DFT results

Compound  Symmetry  Functional  Real dielectric function ε_1(633 nm)
tetragonal Mg2Ir5ZnB2  P4/mbm  DFT-r2SCAN  -1.0
Y5Tl3  P63/mcm  DFT-r2SCAN  -0.03